Calculated properties

Formula & Space group & System & Theory & Remark & Result \\
\hline
Rb$_2$Bi$_2$(SeO$_3$)$_3$F$_2$ & Cm, #8 & nitrogen substitutional on oxygen, at (0.94, 0, 0.42), Wyckoff 2a & r2SCAN with HSE06 band edges & - & ZPL energy for electron capture by the 0 charge state 3.04 eV; lattice relaxation energy for electron capture by the 0 charge state 1.17 eV; average phonon energy for electron capture in charge state 0 48 meV; lower bound to the Huang-Rhys S factor for electron capture at a centre in charge state 0 24.5; classical nonradiative multiphonon (NMP) barrier for electron capture in charge state 0 0.75 eV; E$_{em}$ (radiative e⁻ capture, initial charge 0) 1.87 eV \\
MgGeN$_2$ & I$\bar{4}$2d, #122 & missing magnesium atom & r2SCAN with HSE06 band edges & further charges may be stable & ZPL energy for electron capture by the -1 charge state 1.86 eV; lattice relaxation energy for electron capture by the -1 charge state 0.62 eV; average phonon energy for electron capture in charge state -1 65 meV; lower bound to the Huang-Rhys S factor for electron capture at a centre in charge state -1 9.5; classical nonradiative multiphonon (NMP) barrier for electron capture in charge state -1 0.62 eV; E$_{em}$ (radiative e⁻ capture, initial charge -1) 1.24 eV \\
TiSn3O8 & Immm & Sb on Sn's site, site 2b at 0 0.5 0.5 & r2SCAN with HSE06 band edges & further charges may be stable & zero-phonon line for hole capture in charge state 0 3.02 eV; Franck–Condon shift for hole capture at charge 0 0.66 eV; mean phonon energy ħω for hole capture at q = 0 77 meV; S (Huang–Rhys, lower bound) for h⁺ capture at q = 0 8.5; classical hole capture barrier (q = 0) 2.11 eV; emission peak energy for radiative hole capture in charge state 0 2.36 eV \\
Ga$_2$GeO$_5$ & Cmcm, #63 & oxygen interstitial & r2SCAN with HSE06 band edges & - & ZPL energy for electron capture by the -1 charge state 2.44 eV; lattice relaxation energy for electron capture by the -1 charge state 3.00 eV \\